Computed values

rhombohedral PrAgGa₂ (space group R3̄m) | DFT (r2SCAN) (remark: 4f moments left out) | net spin moment 0.00 μ_B/atom
monoclinic In₃AsSe₃ (space group Cm) | the study of doping limits (r2SCAN+rVV10, against HSE06's band edges) | n-type doping limit below the CBM -0.269 eV
(111) fcc Fe surface | the study of adsorption in BEEF-vdW (on RPBE's structures) | BEEF-vdW error estimate for E_ads(H) 0.07 eV | BEEF-vdW error estimate for E_ads(Cl) 0.14 eV | BEEF-vdW error estimate for the adsorption energy of hydrogen relative to that of chlorine 0.15 eV
hexagonal BaGaGe (space group P6₃/mmc) | r2SCAN+rVV10 | cell volume per atom 27.4 A^3/atom
triclinic Hg₃Cd₈CrTe₁₂ (space group P1) | r2SCAN+rVV10 | crystal density 6.24 g/cm³ | ΔE vs. competing phases 49 meV/atom | cohesive energy (E_coh) 2.32 eV atom⁻¹
trigonal V₂C (space group P3̄m1), dilute Ta solute | DFT (r2SCAN) | V-site substitutional solution enthalpy of Ta -0.13 eV | solution energy of Ta on the V site at saturation 0.36 eV | relaxation volume of Ta on the V site 4.9 Å^3 | binding energy E_bind of the Ta–vacancy pair (Ta on the V sublattice) 0.27 eV
AlZr3N2 (space group P63/mmc) | DFT (r2SCAN) | net spin moment 0.00 μ_B/atom
Cu3Au-type MnNi₃ | OFR2 | crystal density 8.80 g/cm³ | total density of states (TDOS) at E_F 0.70 per eV per atom
(130) orthorhombic CsSm₂CuSe₄ surface (space group Cmcm) | DFT (r2SCAN) | surface formation energy 0.37 J m-2
cubic Nb₃Cr₃N (space group Fd3̄m), neutral N vacancy (V_{N}), μ_N at the N-rich limit | DFT (r2SCAN) | formation energy E_f 3.74 eV
orthorhombic TiPt₂Cu (space group Pmmn) | DFT (r2SCAN) | net spin moment 0.00 μ_B/atom
sulvanite-type Cu₃TaS₄ | HSEsol | ΔH_f -0.75 eV atom⁻¹